Calculated properties

Calculations on the removal of one surface atom as GaO(g) on O/GaAs(110) with 2.2 O atoms nm⁻² adsorbed on the originally clean surface (A = 1.35 nm² per surface cell) with rev-vdW-DF2//r²SCAN+rVV10 (remark: not checked against measurements; a rebuilt layer, which a real surface needn't reach; an upper bound) yield a ΔE_rem (minimum over sites found, any ligands supplied by the surface) of 5.78 eV. Calculations on K on C's site in 4H-SiC [P63mc] (4H polytype, hexagonal (h) C site, charge +1, 2 unpaired electrons, no free-carrier scattering, 1e20 defects/cm³) with PBEsol (partly with r²SCAN force constants) + T-matrix and Boltzmann transport (remark: the same calculation in r2SCAN missed its lab check on dopants that give free carriers; the defect's scattering is probably a little low; leaves out scattering by the defect's spin or reorientation; from a small supercell, whose images affect the defect strongly; sensitive to a small gap between the defect's levels) yield a mean phonon scattering rate at 2 THz due solely to defect-induced IFC changes of 1.3 ns⁻¹, a mean phonon scattering rate at 3 THz due solely to defect-induced IFC changes of 12 ns⁻¹, a mean phonon scattering rate at 4 THz due solely to defect-induced IFC changes of 260 ns⁻¹, a mean phonon scattering rate at 6 THz due solely to defect-induced IFC changes of 86 ns⁻¹, a mean phonon scattering rate at 8 THz due solely to defect-induced IFC changes of 140 ns⁻¹ and a mean phonon scattering rate at 12 THz due solely to defect-induced IFC changes of 150 ns⁻¹. Calculations on interstitial hydrogen near the interfaces of SiO2 with the two polar faces of 4H-SiC (model 3) (5.0 Å past interface 1 into amorphous SiO2 on the 4H-SiC(0001) Si face, bonds to 1 O when charged +1, to 1 Si when charged -1) with HSE06 (remark: one site in one model) yield an integrated spin density in charge state -1 of 0.00 μB, a shortest interatomic distance from the H atom to a bonded neighbour, Si, charge state -1 of 1.483 Å and an IAO charge on the hydrogen atom (q = -1) of -0.21 e. Calculations on the reaction MoO2(acac)2* → MoO2(acac)* + acac* on Mo(110) precovered with 1.1 acac per nm² (1.75 nm² cell, acac: acetylacetonate) with harmonic transition-state theory on RPBE//rev-vdW-DF2 (remark: the barrier may be far too high, as the path may not begin at the reactant's lowest pose; the search may have missed a lower arrangement of the layer; may be too fast, as any rise to the separated fragments isn't counted) yield a log10(reaction probability per collision from the gas) at 300 °C, site blocking by the layer ignored of 0.0. With RPBE + transition-state theory with r²SCAN vibrations, we obtain for the W vacancy on Si/W-terminated C11b WSi2(110) (ideal cut) (remark: the same calculation in r2SCAN missed its lab check on pure metals' adatoms; its lowest form is Si vacancy plus Si on W's site; this ideal face wouldn't be stable in equilibrium) a base-10 logarithm of the defect diffusion coefficient (cm²/s) parallel to [-110] at 300 °C of -18.7. With DD-r²SCAN, we obtain for a P_Si-Hf_Si pair in β-silicon nitride (lowest formation energy configuration for each q) (remark: its two charges lie on unlike sites or axes; not checked against measurements) a trap level E_t − E_v (-/+) of 4.35 eV, a rate of change with pressure of E_T − E_V for the (+1/-1) level of 12 meV/GPa and a rate of change with pressure of E_C − E_T for the (+1/-1) level of 2 meV/GPa. Calculations on the etch step (*O)Si(OH)3 + H2O(g) + H2O(g) → *OH + H2O(g) + Si(OH)4(g) (H2O breaking the last Si-O back bond, with a second H2O as the proton's relay; once the site has reacted with 2 H2O) on amorphous SiO2 with 4.1 OH per nm² (at the Si that starts bonded to O at 1.62, O at 1.63, O at 1.63 and O at 1.63 Å, whose 1.63 Å bond breaks, 1.45 nm² cell) with r²SCAN+rVV10 (remark: this method missed its lab check on barriers; one patch of a glass that a learned potential made; one site of one small amorphous model; the saddle may be that of another motion; the surface is metastable, as it has a lower form) yield an activation energy from the adsorbed state of 1.65 eV, a transition-state energy relative to the separated reactants of 0.17 eV, a reverse barrier height measured from the adsorbed product state of 1.15 eV and a largest forward energy span between any two states of the reaction profile, including desorption of 2.27 eV. Calculations on the oxo-transfer reaction Co(CH2CHCH2)(CO)2 + N2O → CoO(CH2CHCH2)(CO)2 + N2 in the gas phase with ωB97M-V//ωB97X-D3(BJ) (ωB97X-V for some structures) (remark: this method missed its lab check on activation energies; spin-contaminated; a far lower saddle may exist) yield a ΔH‡(298 K) relative to separated reactants on the singlet surface of 97.7 kJ mol⁻¹. With harmonic transition-state theory on rev-vdW-DF2, we obtain for the reaction Si3H8* → SiH3SiH2SiH2* + H* on Ni/Si-terminated NiSi(111) precovered with 2.6 PF3 per nm² (1.16 nm² cell) (remark: this method missed its lab check on clean surfaces' barriers; any barrier to entering the layer is left out) a log10(reaction probability per collision from the gas) at 300 °C, site blocking by the layer ignored of -2.5. Calculations on a Fe_i center in polar orthorhombic zirconia with r²SCAN with HSE06 band edges (remark: a lower state may be missing; less sure for a partly filled d or f shell; the host's gap may be too narrow) yield a trap level E_t − E_v (3+/4+) of 1.15 eV, a trap depth E_c − E_t (3+/4+) of 4.35 eV, a trap level E_t − E_v (2+/3+) of 2.14 eV, a trap depth E_c − E_t (2+/3+) of 3.36 eV, a trap level E_t − E_v (+/2+) of 2.87 eV and a trap depth E_c − E_t (+/2+) of 2.63 eV. Calculations on an m-Hf0.5Zr0.5O2 (001) slab in vacuum (P21/c, 6 cation layers) (Hf/Zr planar ordering, 2×1 surface supercell, bare, 1 Sr_Hf and 1 V_O per 53 Å² cell, dopants in the outermost cation layer at the face that was at the lower vacuum level before doping) with r²SCAN+rVV10 (remark: this method missed its lab check; includes a lasting rearrangement of the host) yield an energy of segregation from the centre of the film (negative if favourable) of -2.473 eV per Sr. Calculations on a Ga atom (neighbours O at 1.84, 1.85, 1.87 and 1.91 Å; nearest metal Ga at 3.09 Å; 3.48 Å from the defect) at an O vacancy with one H 4.3 Å away (charge 0; as H on metal; the missing O was bonded to 3 Ga; the metals nearest to the vacant site are Ga at 1.7 Å, Zn at 2.0 Å, In at 2.1 Å, Ga at 3.1 Å and Zn at 3.4 Å) in amorphous In-Ga-Zn oxide (In:Ga:Zn = 1:4:1) with LAK on r²SCAN geometries (remark: not checked against measurements; a learned potential made the glass; the isotropic part lacks core polarization; this form is never the stable one in HSE06) yield an isotropic hyperfine coupling a_iso of gallium-69 of 30.8 MHz, a smallest-magnitude principal value of the ⁶⁹Ga hyperfine tensor of 28.5 MHz, a ⁶⁹Ga hyperfine tensor eigenvalue of second-largest magnitude of 28.8 MHz and a largest-magnitude ⁶⁹Ga A-tensor principal component of 35.2 MHz. With harmonic transition-state theory on r²SCAN+rVV10//rev-vdW-DF2, we obtain for the reaction Ta(N(CH3)2)5* + H* → Ta(N(CH3)2)4* + HN(CH3)2* on N-terminated ε-TaN(10-11) (remark: the same calculation in rev-vdW-DF2 missed its lab check on barriers; the barrier may be far too high, as the path may not begin at the reactant's lowest pose; only an estimate, as no saddle converged) a log10 of the forward rate constant in site⁻¹ s⁻¹ at 200 °C and unit coverages of -5.7, a log10 of the forward rate constant in site⁻¹ s⁻¹ at 300 °C and unit coverages of -2.2, a log10 of the forward rate constant in site⁻¹ s⁻¹ at 400 °C and unit coverages of 0.2 and a log₁₀(k_−1/s⁻¹), reverse step, per site with θ = 1 for each reacting adsorbate, T = 300 °C of -15.9. Calculations on the reaction Hf(N(CH3)2)2Cp(NH)* → Hf(HN(CH3)2)(N(CH3)2)CpN* on Hf/N-terminated HfN(100) with r²SCAN+rVV10//rev-vdW-DF2 (remark: this method puts whole depositions too far uphill) yield a reaction energy relative to isolated adsorbed species, without coadsorbate interactions of 0.76 eV. Calculations on Ca(HSO4)(H2O)7⁺ (aq) (square antiprismatic, singlet, ligand bound by 1 sulfuryl O, protonated at sulfuryl O; ligand, in any protonation state: sulfate) with B3LYP-D4/C-PCM with no outer waters yield a highest normal-mode frequency (harmonic) of 3852 cm^-1. With HSE06-D3(BJ)//r²SCAN+rVV10, we obtain for the reaction Al* + 3 F* + 2 THF(g) → Al vacancy + AlF3(THF)2(g) at a top Al atom (originally bonded to 3 F and 3 O) on fluorinated α-Al2O3(0001), with 10.2 F per nm² (in a rebuilt form of the surface, 1.37 nm² cell) (remark: not checked against measurements; the surface has many rebuilt forms, and lower ones may exist) an overall reaction energy per atom removed of 2.21 eV. Calculations on SnCl4 adsorbed on Si(111), with one H on each top Si atom (coverage 0.87 per nm², intact) with HSE06-D3//r²SCAN+rVV10 (remark: not checked against measurements) yield an adsorption energy, defined as E(adsorbate/surface) − E(surface) − E(free adsorbate) of -0.49 eV. With rev-vdW-DF2, we obtain for surface-bound CHC on the (100) facet of iridium (lateral cell area: 1.19 nm²) an electron work function at a surface coverage of 0.8 nm⁻² of 5.56 eV, an average QTAIM (Bader) charge per adsorbate at 0.8 nm⁻² of -0.43 e, an electron work function at a surface coverage of 3.4 nm⁻² of 4.90 eV, an average QTAIM (Bader) charge per adsorbate at 3.4 nm⁻² of -0.45 e, an electron work function at a surface coverage of 5.0 nm⁻² of 4.41 eV and an average QTAIM (Bader) charge per adsorbate at 5.0 nm⁻² of -0.45 e. Calculations on a Fe_Mo center in 2H-molybdenum diselenide [P6_3/mmc] with r²SCAN+rVV10 yield an unpaired electron count at charge +1 of 1, an unpaired electron count at charge 0 of 2, an unpaired electron count at charge -1 of 3, an unpaired electron count at charge -2 of 4, a local magnetic moment on the Fe atom in charge state +1, within its PAW sphere of 1.61 μB and a local magnetic moment on the Fe atom in charge state 0, within its PAW sphere of 1.77 μB. With HSE06 on r²SCAN geometries, we obtain for an O atom (bonded to 3 Ga; 1.63 Å from the defect) at an O vacancy with two H 2.7 and 4.2 Å away (charge +2; as one H on metal and a hydroxyl; the missing O was bonded to 3 Ga; the metals nearest to the vacant site are Ga at 2.0 Å, Ga at 2.1 Å, Ga at 2.4 Å, Ga at 2.8 Å and Ga at 3.4 Å) in amorphous Ga-Zn oxide (Ga:Zn = 5:1) (remark: such values missed their lab check; a learned potential made the glass) a C_Q(¹⁷O) of 6.38 MHz. Calculations on perovskite-type SrTiO3 in which neodymium replaces 3 of the strontium atoms and aluminum replaces 3 of the titanium atoms in 8 formula units (one special quasirandom structure, stress-free geometry, space group P1, pseudocubic a ≤ b ≤ c, mechanically clamped single domain at 0 K) with LDA (remark: the same calculation in r2SCAN+rVV10 missed its lab check; the cell is polar, so this may be a frozen ferroelectric's response; omits the quantum motion that keeps real SrTiO3 non-polar) yield a Tr(ε_static)/3 of 68.3, a static dielectric constant along a of 72.8, a b-axis static k value of 91.7 and a total (ionic + electronic) dielectric constant in the c direction of 40.3. Calculations on thermal ALD of Co on Co(0001) from CoCp(CO)2 and H2O2 (doses: 10 Pa for 2 s then 100 Pa for 10 s, with 5 s purges) with a mean-field microkinetic model on r²SCAN+rVV10//rev-vdW-DF2 (worse than guessing on published processes) (remark: this model missed its lab check; the model has no sink for the precursor's carbon, so any that stays limits growth; no growth of Co, with solid C favoured; that may be false, as this functional puts deposition too far uphill) yield a net Co deposition per ALD cycle at 100 °C of 0.00 atoms/nm² and a net Co deposition per ALD cycle at 200 °C of 0.00 atoms/nm². With RPBE//rev-vdW-DF2, we obtain for the reaction Ru(CH3)Cp(CO)2* → Ru(CH2)Cp(CO)2* + H* on Ru(0001) precovered with 1.9 (Cp) per nm² (lateral cell area: 1.59 nm²) (remark: the clean surface's value is doubtful) a ΔE_TS relative to the clean surface (gas-phase reference for both) of 0.74 eV. Calculations on a H_i-Li_Be pair in wurtzite beryllium oxide (charge 0, atom: Li with 1 H at 1.68 Å, 4 O at 1.73 to 1.87 Å and 3 Be at 2.16 to 2.19 Å, part of the defect) with HSE06 ΔSCF on r²SCAN geometries (remark: such values missed their lab check, which had only other elements) yield a Li 1s XPS chemical shift vs. Li on the Be site (q = -1) of 1.26 eV.